DFT results

A Cl atom (bonded to Zr) of intact adsorbed ZrCl4 on bare amorphous InGaZnO4 (coverage 0.86 per nm²) was studied in HSE06 ΔSCF on r2SCAN+rVV10 geometries (remark: not checked against measurements; one small patch, and a learned potential made the glass), where its Cl 2p3/2 binding energy shift relative to Cl bonded to Zr in gas-phase ZrCl₄ equals -1.74 eV.

Within r2SCAN+rVV10, an Al_Zr–V_O pair at the 180° domain wall lying in the (010) plane of the polar o-phase (Pca2₁) of ZrO₂ (tetragonal mode flipped at the wall with zero polar-layer shift (local Pbca stacking), total defect charge +1, sites (0, 0, 0) and (-0.25, -0.25, 0.25) of the nonpolar prototype cell, 3-fold O site, areal pair density 1/(54 Å²)) is found to have a smallest Al bond length, most stable domain-wall configuration of 1.81 Å, a Bader atomic charge of Al in the minimum-energy configuration at the domain wall of 2.59 e, a shortest Al bond length in the preferred domain of 1.81 Å and a Bader charge on Al in the energetically favored domain of 2.59 e.

a single gas-phase pair of neutral Si and Os atoms (lowest-energy state found, with respect to the isolated atoms) was studied in scalar-relativistic ωB97M-V (remark: not checked against measurements), where its interaction energy at a separation of 0.6 Å equals 830.1 eV, its interaction energy at a separation of 0.7 Å equals 490.0 eV and its interaction energy at a separation of 0.8 Å equals 301.2 eV.

Within rev-vdW-DF2, CH₃C(O)CHCHC(CC)CC_ads on ruthenium (10-11) is found to have a smallest bond length between C of the adsorbate and Ru of the surface of 2.06 Å, a smallest bond length between O of the adsorbate and Ru of the surface of 2.13 Å, a d_max(C-C) within the adsorbate of 1.51 Å and a d(C–O) in the adsorbate of 1.38 Å.

a lone lead (Pb) atom on free-standing monolayer hexagonal BN with a single B vacancy whose 3 surrounding atoms are O-substituted (at the transition state for crossing the sheet) was studied in r2SCAN+rVV10, where its out-of-plane distance from the centre plane of the sheet equals 0.19 Å, its Bader partial charge of lead equals 0.87 e, its Pb magnetic moment (Hirshfeld) equals 0.43 μB, its spin moment of the whole cell (N↑ − N↓) equals 0 μB, its minimum Pb–N distance equals 2.26 Å and its minimum Pb–O distance equals 2.41 Å.

the gas-phase dissociative electron attachment e⁻ + HfEtCl2 → HfCl2 + C2H5⁻ was studied in CCSD(T)//ωB97X-D3(BJ) (remark: not checked against measurements; spin-contaminated), where its E_th (thermochemical, 0 K) equals 3.05 eV.

Within a collision-limit estimate on r2SCAN-D4//PBE0-D3(BJ), the gas-phase reaction AlF(OH)2 → Al(OH)2 + F (remark: not checked against measurements) is found to have an upper bound on log10(k∞/s⁻¹) at 200 °C of -53.5, an upper bound on log10(k∞/s⁻¹) at 300 °C of -41.2 and an upper bound on log10(k∞/s⁻¹) at 400 °C of -32.6.

Sb at a substitutional site (SbGe) in diamond-cubic Ge (space group Fd-3m, #227) was studied in r²SCAN, where its Bader charge on Sb for defect charge state q = +1 equals 0.00 e.